[r2SCAN+D3(BJ)] hexagonal Ga2AlN3 in P63mc (remark: doubtful: it includes the strain energy of another functional's geometry): energy of formation = -1.05 eV per atom
[PET-MAD-S 1.6+D3(BJ) (machine-learned potential)] tetragonal ordered Ga0.8Al0.2P in I-4: energy of formation = -0.56 eV per atom
[MACE-MPA-0 (machine-learned potential)] InB2As3 in Fmm2 (remark: doubtful: it includes the strain energy of another functional's geometry): energy of formation = 0.50 eV per atom
[rev-vdW-DF2] monoclinic SnPO3 in C2/m: energy of formation = -1.71 eV per atom
[MACE-MPA-0+D3(BJ) (machine-learned potential)] KNbSe3 in R3m: energy of formation = -0.80 eV per atom
[PBEsol] trigonal Ga3N2P in P3m1: energy of formation = -0.31 eV per atom
[PBE+D3(BJ)] TiPtS4 in P2/m: energy of formation = -0.85 eV per atom
[r²SCAN] hexagonal HfSi2 in P6/mmm (remark: doubtful: it includes the strain energy of another functional's geometry): energy of formation = -0.13 eV per atom